First-principles data

formula	system	theory	remark	result
clean AlN(0001) with a 2×2 Al-adatom reconstruction	reaction GeH4(g) → GeH3* + H* (dissociative adsorption; GeH3 goes to the Al rest atom and H to the Al adatom) at an adatom and the nearest rest atom (bare Al and bare Al), 1.00 nm² cell	RPBE//r2SCAN+rVV10	r2SCAN+rVV10 missed its lab check on barriers; one fragment hasn't reached its own site; other bonds change too; the product isn't quite the equation's	reverse activation barrier E<sub>a</sub>(rev) 1.31 eV
F/Si(100)-(2×1) with F-Si-Si-F dimers	etch step (*Si)CF3 + HF(g) → *SiF + CHF3(g) (HF breaking the last C-Si back bond; once the site has reacted with 2 F2; C in place of the reacting Si atom), 1.18 nm² cell	HSE06-D3(BJ)//r2SCAN+rVV10 with a ωB97M-V cluster correction	r2SCAN+rVV10 missed its lab check on barriers; may include the relief of strain in an etched pit	energy barrier for the back reaction from the adsorbed product complex 3.57 eV
Ru(0001) bearing 1.0 terrace Br per nm²	etch step *Ru + *Br → RuBr(g) (the Ru is an adatom, and takes Br from the terrace), 1.01 nm² cell	RPBE//r2SCAN+rVV10	not checked against measurements; a structure isn't fully relaxed; its electronic state is in doubt	energy barrier of the back reaction from the adsorbed products 0.08 eV
Si dangling bond back-bonded to three Si atoms near the Si<sub>2</sub>N<sub>2</sub>O/Si(001) interface	1.0 Å into the Si from interface 2, total charge 0, reaction: Si• + H2 → Si-H + H	LC-ωPBE	one path at one site in one model; the released atom ends up bonded, not free; an end point may not be fully relaxed; the path dips below its end; the same calculation in HSE06 missed its lab check	backward barrier 0.84 eV; energy of the final state relative to the initial state -0.02 eV
H-passivated Si<sub>0.75</sub>Ge<sub>0.25</sub>(001)-2×1, except at the reaction site, pseudomorphic to Si with −1.0% in-plane strain	reaction Ge2H6(g) → GeH3* + GeH3* (dissociative adsorption; GeH3 goes to the Ge atom and GeH3 to the Si atom) at the two atoms of one dimer (bare Si and bare Ge), 2.36 nm² cell	ωB97M-V//r2SCAN+rVV10	r2SCAN+rVV10 missed its lab check on barriers; one random arrangement of the alloy; other bonds change too; the product isn't quite the equation's	reverse activation barrier E<sub>a</sub>(rev) 1.50 eV
oxygen vacancy near the a-SiO<sub>2</sub>/a-InGaZnO<sub>4</sub> interface (model 2)	1.3 Å into the amorphous InGaZnO4 from interface 2, total charge +1, reaction: H in the O vacancy → the vacancy + H on a nearby anion	HSE06 hybrid DFT	one path at one site in one model; the products have a lower arrangement; not checked against measurements	backward barrier 0.50 eV; energy of the final state relative to the initial state 0.48 eV
regular O atom near the interface of amorphous Al2O3 on β-Ga2O3(-201)	5.4 Å into the amorphous Al2O3 from interface 2, total charge +1, reaction: O-H → H on another O, sought towards the channel's middle	r2SCAN meta-GGA	one path at one site in one model; the products have a lower arrangement; not checked against measurements	backward barrier 0.15 eV
a Si dangling bond (backed by two N and one O) near the interface of Si4O5N2 on Si(001)	4.1 Å into the amorphous Si4O5N2 from interface 1, total charge 0, reaction: Si-F + H2O → Si-OH + HF	r2SCAN+rVV10	one path at one site in one model; an end point may not be fully relaxed; the path dips below its end; the products have a lower arrangement; not checked against measurements	backward barrier 0.86 eV; energy of the final state relative to the initial state 0.87 eV
•N≡Si2Ga center near the Si<sub>3</sub>N<sub>4</sub> interface with polar Al<sub>0.25</sub>Ga<sub>0.75</sub>N surfaces	1.1 Å into the amorphous Si3N4 from interface 1, the metal face, (0001), of Al0.25Ga0.75N against Si3N4, total charge 0, reaction: N-H + H′2 → N-H′ + HH′	HISS	one path at one site in one model; an end point may not be fully relaxed; more than one step, with one saddle converged; not checked against measurements	backward barrier 2.08 eV
adsorbate-free InN(10-10)	reaction Be (adatom) + In (top layer) → Be (top layer) + In (adatom) (an adatom's exchange into the top layer), 1.61 nm² cell	HSE06-D3(BJ)//r2SCAN+rVV10	not checked against measurements; a carrier lies partly on the slab's underside	reverse activation barrier E<sub>a</sub>(rev) 2.34 eV
regular Al-O bond near the interface of Al2O3 on cation-terminated In0.5Ga0.5As(001)	1.3 Å into the amorphous Al2O3 from interface 1, the upper cation-terminated (001) face of In0.5Ga0.5As against Al2O3, total charge 0, reaction: among the atoms of Al-O + H2, a step that breaks Ga-O, O-Al, O-Al and H-H and forms Ga-H, In-O and O-H	RPBE	one path at one site in one model; a more direct path may be much lower; not checked against measurements	backward barrier 0.83 eV
•N≡Si2Ga center near the Si<sub>3</sub>N<sub>4</sub> interface with polar GaN surfaces	1.3 Å into the amorphous Si3N4 from interface 1, the Ga face, (0001), of GaN against Si3N4, total charge +1, reaction: N-H + H on an anion → bare N + H2	HSE06 hybrid DFT	one path at one site in one model; the bonds that change differ from those named; the end is hardly a minimum; more than one step, with one saddle converged; a lower spin state wasn't relaxed; no saddle lies above both ends; not checked against measurements	backward barrier 0.00 eV
missing O atom near the interface of an Al<sub>2</sub>O<sub>3</sub> film on Al<sub>0.25</sub>Ga<sub>0.75</sub>N(0001)	1.1 Å into the amorphous Al2O3 from interface 1, the Ga face, (0001), of Al0.25Ga0.75N against Al2O3, total charge +1, reaction: H in the O vacancy → the vacancy + H on a nearby anion	HISS	one path at one site in one model; the products have a lower arrangement; no saddle lies above both ends; not checked against measurements	backward barrier 0.00 eV
otherwise H-covered Si(001)-2×1	reaction SiH2CH3* + H* → SiH2* + CH4(g) (elimination from an adsorbed fragment; the group's CH3 leaves with the other site's H) at neighbouring atoms of two dimers in one row (Ge-SiH2CH3 and Ge-H), 2.36 nm² cell	r2SCAN+rVV10	not checked against measurements; the path's product lies well above the lowest	reverse barrier height with respect to the products in their adsorbed state 0.53 eV
near-interfacial V_O in an amorphous HfO<sub>2</sub>/InGaZn<sub>4</sub>O<sub>7</sub> bilayer, both layers amorphous	2.9 Å into the amorphous InGaZn4O7 from interface 2, total charge 0, reaction: the O vacancy + H2 → 2 H on its cations	r2SCAN+rVV10	one path at one site in one model; not checked against measurements	backward barrier 1.41 eV
stepped 4H-SiC(000-1) surface with bilayer steps, H-terminated except at the reaction site	reaction Si2H6(g) → SiH3* + SiH3* (dissociative adsorption; SiH3 goes to the C atom and SiH3 to the Si atom) at an atom of a step's edge and a top atom bonded to it (bare Si and bare C), 2.62 nm² cell	RPBE//r2SCAN+rVV10	r2SCAN+rVV10 missed its lab check on barriers; other bonds change too; the product isn't quite the equation's	reverse activation barrier E<sub>a</sub>(rev) 0.78 eV
O₂Si-back-bonded Si dangling bond near the SiO<sub>2</sub>/Si(110) interface	1.4 Å into the amorphous SiO2 from interface 1, total charge -1, reaction: Si-H + H in a bond of the channel → bare Si + H2	HISS	one path at one site in one model; the bonds that change differ from those named; the products have a lower arrangement; the same calculation in HSE06 missed its lab check	backward barrier 0.69 eV; energy of the final state relative to the initial state 1.29 eV
Ge dangling bond back-bonded to three Ge atoms near the Al<sub>2</sub>O<sub>3</sub>/Ge(001) interface	0.7 Å into the Ge from interface 1, the upper (001) face of Ge against Al2O3, total charge +1, reaction: among the atoms of Ge-H + H in a bond of the channel, a step that breaks Ge-Ge, Ge-H, Ge-O and Ge-H and forms Ge-Ge, Ge-O and O-H	HISS	one path at one site in one model; a more direct path may be much lower; an end point may not be fully relaxed; more than one step, with one saddle converged; the path dips below its end; not checked against measurements	backward barrier 1.98 eV
O vacancy near the interface of amorphous Al<sub>2</sub>O<sub>3</sub> on bixbyite In<sub>2</sub>O<sub>3</sub>(001)	1.2 Å into the amorphous Al2O3 from interface 1, total charge 0, reaction: the O vacancy + H2 → 2 H on its cations	RPBE	one path at one site in one model; an end point may not be fully relaxed; not checked against measurements	backward barrier 0.86 eV
β-Si<sub>3</sub>N<sub>4</sub>(0001) surface with 6.0 NH<sub>2</sub> and 6.0 NH groups per nm²	etch step (*N)SiF3 + H2O(g) + H2O(g) → *NH + H2O(g) + SiF3(OH)(g) (H2O breaking the last Si-N back bond, with a second H2O as the proton's relay; once the site has reacted with 2 HF; the site also has a dative bond), 1.50 nm² cell	RPBE//r2SCAN+rVV10	r2SCAN+rVV10 missed its lab check on barriers; a higher saddle may lie on the way; other bonds change too; the by-product is still bonded; the reference surface relaxed to a lower form	energy barrier of the back reaction from the adsorbed products 1.82 eV; max_(i<j) (E<sub>j</sub> − E<sub>i</sub>) along the reaction path, including desorption 1.38 eV
N dangling bond with three Ga back bonds close to the interface of Al<sub>2</sub>O<sub>3</sub> on (0001) GaN	1.1 Å into the GaN from interface 2, the N face, (000-1), of GaN against Al2O3, total charge 0, reaction: N• + H2 → N-H + H	HISS	one path at one site in one model; the released atom ends up bonded, not free; a doubtful saddle; no saddle lies above both ends; not checked against measurements	backward barrier 0.74 eV
Ge dangling bond back-bonded to three Ge atoms near the GeO<sub>2</sub>/Ge(001) interface	0.9 Å into the Ge from interface 1, total charge 0, reaction: Ge• + HF → Ge-F + H	r2SCAN meta-GGA	one path at one site in one model; a route with other bond changes is lower; may include a change elsewhere in the stack; the end is hardly a minimum; not checked against measurements	backward barrier 0.01 eV
amorphous Al<sub>2</sub>O<sub>3</sub> with an OH coverage of 7.2 nm⁻²	etch step *Al + *OH + HBr(g) → *Al-Br + H2O(g) (HBr turning OH into H2O), 1.11 nm² cell	RPBE//r2SCAN+rVV10	not checked against measurements; a higher saddle may lie on the way; a lower path may exist; one patch of a glass that a learned potential made; other bonds change too; the saddle covers only a later part of the step; the saddle covers only part of the step; the surface is metastable, as it has a lower form	energy barrier of the back reaction from the adsorbed products 0.25 eV
amorphous SiO2 with 4.1 Si-CH3 per nm²	etch step (*O)3Si(CH3) + HF(g) + NH3(g) → (*O)3SiF + CH4(g) + NH3(g) (HF replacing CH3, with NH3 as the proton's relay), at the Si that starts bonded to O at 1.61, O at 1.64, O at 1.66 and C at 1.84 Å, whose 1.84 Å bond breaks, 1.45 nm² cell	RPBE//r2SCAN+rVV10	r2SCAN+rVV10 missed its lab check on barriers; a higher saddle may lie on the way; may include the release of crowding strain; one patch of a glass that a learned potential made; one site of one small amorphous model; the saddle covers only a later part of the step; the saddle covers only part of the step	energy barrier for the back reaction from the adsorbed product complex 2.92 eV